Calculated properties

[HSE06 on r2SCAN geometries] indium gallium oxide (amorphous, 1 In per 2 Ga), Ga atom (bonded to 4 O; 3.48 Å from the defect) at an O vacancy (charge +2; the missing O was bonded to 3 Ga; nearest metals Ga at 1.8 Å, Ga at 2.1 Å, Ga at 2.8 Å, In at 3.1 Å and Ga at 3.5 Å) (remark: such values missed their lab check; a learned potential made the glass): quadrupole coupling C_Q of ⁷¹Ga = 20.7 MHz
[LAK on r2SCAN geometries] gallium zinc oxide (amorphous, 1 Ga per 1 Zn), Ga atom (with a share of the trapped electrons; neighbours O at 1.83, 1.99 and 1.99 Å; nearest metal Zn at 2.52 Å; 3.05 Å from the defect) at interstitial H (charge -1; as a hydroxyl; nearest metals Zn at 2.3 Å, Zn at 2.5 Å, Zn at 2.6 Å, Zn at 2.6 Å and Ga at 2.8 Å) (remark: such values missed their lab check; a learned potential made the glass; metals trap two of the electrons): quadrupole coupling C_Q of ⁷¹Ga = -27.2 MHz, field-gradient asymmetry η = 0.38
[HSE06 on r2SCAN geometries] amorphous Ga2O3, Ga atom (bonded to 4 O; 3.93 Å from the defect) at an O vacancy holding one H (charge +1; as H on metal; the missing O was bonded to 3 Ga; nearest metals Ga at 1.6 Å, Ga at 2.8 Å, Ga at 3.0 Å, Ga at 3.1 Å and Ga at 3.3 Å) (remark: such values missed their lab check; a learned potential made the glass): quadrupole coupling C_Q of ⁷¹Ga = 16.0 MHz
[LAK on r2SCAN geometries] a-InGaZnO (In:Ga:Zn = 3:2:1), Ga atom (bonded to 4 O; 2.91 Å from the defect) at an O vacancy holding two H (charge 0; as two H on metals; the missing O was bonded to 2 In and 1 Ga; nearest metals Ga at 2.0 Å, In at 2.0 Å, In at 2.2 Å, Ga at 3.2 Å and Ga at 3.4 Å) (remark: such values missed their lab check; a learned potential made the glass): quadrupole coupling C_Q of ⁷¹Ga = 23.5 MHz
[r2SCAN meta-GGA] gallium zinc oxide (amorphous, 5 Ga per 1 Zn), Ga atom (bonded to 4 O; 3.92 Å from the defect) at an O vacancy holding two H (charge 0; as two H on metals; the missing O was bonded to 3 Ga; nearest metals Ga at 1.7 Å, Ga at 1.9 Å, Ga at 2.0 Å, Ga at 3.2 Å and Zn at 3.2 Å) (remark: such values missed their lab check; a learned potential made the glass; includes a lasting rearrangement of the glass): quadrupole coupling C_Q of ⁷¹Ga = -7.2 MHz, field-gradient asymmetry η = 0.85
[LAK on r2SCAN geometries] indium gallium oxide (amorphous, 1 In per 5 Ga), Ga atom (with a share of the trapped electrons; neighbours O at 1.89, 1.95 and 1.97 Å; nearest metal Ga at 2.52 Å; 1.97 Å from the defect) at an O vacancy holding one H (charge -1; as H on metal; the missing O was bonded to 1 In and 2 Ga; nearest metals Ga at 1.3 Å, Ga at 2.0 Å, In at 2.2 Å, Ga at 3.5 Å and Ga at 3.6 Å) (remark: such values missed their lab check; a learned potential made the glass; metals trap two of the electrons, and in HSE06 such forms are almost never as stable as charge +1; the sign means little, as η is near 1): quadrupole coupling C_Q of ⁷¹Ga = -30.9 MHz, field-gradient asymmetry η = 0.89
[HSE06 on r2SCAN geometries] gallium zinc oxide (amorphous, 2 Ga per 1 Zn), Ga atom (with a share of the trapped electrons; neighbours O at 1.88, 1.99, 2.09 and 2.12 Å; nearest metal Ga at 2.52 Å; 2.5 Å from the defect) at interstitial H (charge -1; as a hydroxyl; nearest metals Ga at 2.4 Å, Ga at 2.5 Å, Ga at 2.6 Å, Ga at 2.8 Å and Zn at 3.0 Å) (remark: such values missed their lab check; a learned potential made the glass; metals trap two of the electrons; includes a lasting rearrangement of the glass): quadrupole coupling C_Q of ⁷¹Ga = -23.8 MHz, field-gradient asymmetry η = 0.38
[HSE06 on r2SCAN geometries] amorphous In-Ga-Zn oxide (In:Ga:Zn = 1:4:1), Ga atom (bonded to 4 O; 3.00 Å from the defect) at an O vacancy (charge 0; the missing O was bonded to 3 Ga; nearest metals Ga at 1.2 Å, Ga at 1.7 Å, Ga at 3.0 Å, Zn at 3.1 Å and Ga at 3.5 Å) (remark: such values missed their lab check; a learned potential made the glass): quadrupole coupling C_Q of ⁷¹Ga = -20.0 MHz